DFT results

Crystal & Theory & Remark & Result \\
\hline
gas-phase reaction Ti(NH2)4 → Ti(NH2)3 + NH2 & CCSD(T)//PBE0-D3(BJ) & not checked against measurements & bond dissociation energy at 298 K (as an enthalpy) 364.4 kJ mol⁻¹ \\
the gas-phase reaction AlH(NMe2)2 → Al(NMe2)2 + H & ωB97M-V//PBE0-D3(BJ) & not checked against measurements & bond dissociation energy at 298 K (as an enthalpy) 375.5 kJ mol⁻¹; reaction Gibbs free energy at 298 K and 1 bar 341 kJ mol⁻¹; reaction Gibbs free energy at 500 K and 1 bar 316 kJ mol⁻¹; reaction Gibbs free energy at 700 K and 1 bar 292 kJ mol⁻¹ \\
gas-phase reaction IrI → Ir + I & PBE0-D3(BJ) & not checked against measurements; spin-orbit coupling is treated only roughly & bond dissociation energy at 298 K (as an enthalpy) 256.5 kJ mol⁻¹; reaction entropy at 298 K and 1 bar 100 J/(mol K) \\
the gas-phase reaction AlH3(PMe3) → AlH3 + PMe3 & PBE0-D3(BJ) & this method missed its lab check & bond dissociation energy at 298 K (as an enthalpy) 122.3 kJ mol⁻¹; reaction entropy at 298 K and 1 bar 133 J/(mol K) \\